{"formula": "HfSeS on Mo0.25W0.75Se2", "xc": "HSE06 with r2SCAN's spin-orbit shift", "calculated bandgap of Mo₀.₂₅W₀.₇₅Se₂ [eV]": 1.741, "calculated bandgap of HfSeS [eV]": 1.411}